Calculated properties

At the r²SCAN with HSE06's edges level, Sc6Mg2O [Fm-3m] (partner: GaN(10-10)) shows an electron injection barrier E_CBM − EF at the junction with GaN(10−10) (r2SCAN, HSE06-corrected band edges) of 1.28 eV and a p-type Schottky barrier height on GaN(10−10) (r2SCAN with HSE06 band edges) of 1.92 eV.

According to r²SCAN with HSE06's edges, monoclinic Hf4Ir2In5 [P2/m] has an electron injection barrier E_CBM − EF at the junction with GaN(10−10) (r2SCAN, HSE06-corrected band edges) of 1.03 eV and a p-type Schottky barrier height on GaN(10−10) (r2SCAN with HSE06 band edges) of 2.17 eV.

At the r²SCAN with HSE06's edges level, cubic Sc6Mg2N [Fm-3m] shows an electron injection barrier E_CBM − EF at the junction with GaN(10−10) (r2SCAN, HSE06-corrected band edges) of 1.27 eV and a p-type Schottky barrier height on GaN(10−10) (r2SCAN with HSE06 band edges) of 1.93 eV.

At the r²SCAN with HSE06's edges level, tetragonal Ni4Zn2Si [P4/mmm] (partner: GaN(10-10), face: (1 1 1)) shows an electron injection barrier E_CBM − EF at the junction with GaN(10−10) (r2SCAN, HSE06-corrected band edges) of 1.56 eV and a p-type Schottky barrier height on GaN(10−10) (r2SCAN with HSE06 band edges) of 1.64 eV.